| crystal | space group | method | formation energy [eV atom⁻¹] |
|---|---|---|---|
| SnVS4 | P-3m1 | r²SCAN+D3(BJ)-ATM | -0.77 |
| Al3NiRh | P3m1 | PET-OMat-S (machine-learned potential) | -0.72 |